DFT results

wurtzite ZnO (P63mc, hexagonal), native O interstitial, charge +1, spin 1/2, about C1 symmetry, nucleus: Zn with 4 O at 1.91 to 2.07 Å, 2.07 Å from the atom with the most spin, mean of 2 alike by r²SCAN on HSE06 geometries -> quadrupole coupling constant of ⁶⁷Zn 38.2 MHz, net unpaired spin inside the atomic Voronoi polyhedron 0.009 electrons